First-principles data

V_O with added N near the a-SiO$_2$/a-InGaZnO$_4$ interface (model 2), 6.6 angstroms inside the InGaZnO$_4$ (amorphous) from interface 1 by hybrid DFT (HSE06) (remark: one site in one model; this method missed its lab check) => isotropic N-14 hyperfine coupling of the atom with the most spin (charge state 0) 30.7 MHz